First-principles data

CuAu5 (space group P2/m, #10) was studied in GGA-PBEsol, where its theoretical band gap Eg equals 0.00 eV.

Within HSE12, a (11-20) film of BaNiF6 (about 11 Å thick, with Cl for the outermost F) (remark: doubtful: the run may have ended in a false, metastable or unconverged electronic or spin state) is found to have a theoretical band gap Eg of 0.00 eV.